Simulation summary

We ran PBEsol+SOC on a (110)-oriented orthorhombic CeAl surface [Cmcm, #63] (8.6 Å slab) and found that its work function Φ is 3.02 eV.

When an isolated sheet of tetragonal Ta<sub>3</sub>Te<sub>2</sub> [I4/mmm, #139] (1L) is calculated with rev-vdW-DF2 (remark: doubtful), the work function Φ is 3.73 eV.

We ran DFT-HSE06 on a (100)-oriented tetragonal YMnNiGe<sub>2</sub> surface [I-4m2, #119] (8.0 Å slab) and found that its work function Φ is 4.14 eV.

When a (100)-oriented monoclinic Y<sub>2</sub>Rh<sub>2</sub>Zn surface [C2/c, #15] (9.5 Å slab) is calculated with vdW-DF3-opt2, the work function Φ is 3.53 eV.

We ran DFT-PBEsol on a (10-10)-oriented hexagonal Hf<sub>2</sub>Mn<sub>3</sub>Ge surface [P6<sub>3</sub>/mmc, #194] (4.3 Å slab) and found that its work function Φ is 3.98 eV.

We ran DFT-PBEsol on a (311)-oriented L12 FePd<sub>3</sub> surface [Pm-3m, #221] (6.9 Å slab) and found that its work function Φ is 4.86 eV.

We ran r²SCAN+D3(BJ)-ATM on a (100)-oriented tetragonal Cu<sub>8</sub>Al surface [I4/mmm, #139] (7.6 Å slab) and found that its work function Φ is 4.48 eV.

When a (001)-oriented monoclinic CuI<sub>2</sub>Br surface [P2<sub>1</sub>/m, #11] (10.3 Å slab) is calculated with DFT-r2SCAN, the work function Φ is 5.55 eV.

We ran DFT (LDA) on a (001)-oriented tetragonal ordered ScTa<sub>0.5</sub>Nb<sub>0.5</sub>Ge surface [P-4m2, #115] (22.1 Å slab) and found that its work function Φ is 2.94 eV.

When a (010)-oriented orthorhombic Mg<sub>3</sub>In<sub>2</sub>Ga surface [Cmmm, #65] (13.6 Å slab) is calculated with DFT-HSE06, the work function Φ is 3.90 eV.

We ran DFT-r2SCAN on a (11-20)-oriented rhombohedral Ir<sub>2</sub>CoZn surface [R3m, #160] (8.1 Å slab) (remark: doubtful) and found that its work function Φ is 4.45 eV.

We ran DFT-HSE06 on the (001) surface of LaPt2Zn4 [P42/mnm] (10.5 Å film) and found that its work function Φ is 3.90 eV.

We ran TASK on a (010)-oriented orthorhombic AgCuNiSn surface [Ama2, #40] (4.5 Å slab) and found that its work function Φ is 4.19 eV.

When the (100) OsK2RbO4 surface [I-4m2] (9.5 Å thick layer) is calculated with WC, the work function Φ is 3.13 eV.

We ran DFT-PBEsol on a (001)-oriented slab of WMoIrAg (thickness ≈ 10 Å, indices referred to the ordered cell, Ta substituted for the outermost Mo) and found that its work function Φ is 3.99 eV.

When the (100) surface of Sr2FeMoO6 [I4/m] (5.5 Å film) is calculated with DFT (LDA), the work function Φ is 3.12 eV.

When a (100)-oriented tetragonal NbNiSi surface [P4/nmm, #129] (3.5 Å slab) is calculated with DFT-r2SCAN, the work function Φ is 4.27 eV.

We ran MS0 on a (001)-oriented monoclinic NiAuSn<sub>4</sub> surface [P2<sub>1</sub>/c, #14] (13.2 Å slab) and found that its work function Φ is 4.42 eV.

When a (110)-oriented slab of Pd<sub>2</sub>AuZn (slab thickness of about 9 Å) is calculated with DFT-PBEsol, the work function Φ is 5.10 eV.

We ran DFT-r2SCAN on the (001) surface of NiVO4 [C2/m] (18.0 Å film) and found that its work function Φ is 6.75 eV.

When a (110)-oriented tetragonal ZrTa<sub>2</sub>Nb<sub>3</sub> surface [P4/mmm, #123] (7.0 Å slab) is calculated with HSEsol, the work function Φ is 4.80 eV.

When a (11-20)-oriented rhombohedral ordered Hf<sub>1.5</sub>Zr<sub>0.5</sub>CN surface [R3m, #160] (6.5 Å slab) is calculated with DFT-r2SCAN, the work function Φ is 3.24 eV.

We ran DFT-PBEsol on a (110)-oriented cubic HfCoNiGa surface [F-43m, #216] (4.2 Å slab) and found that its work function Φ is 3.94 eV.

We ran DFT (LDA) on an isolated sheet of monoclinic CuBr<sub>2</sub> [C2/m, #12] (N = 2 layers) and found that its work function Φ is 6.25 eV.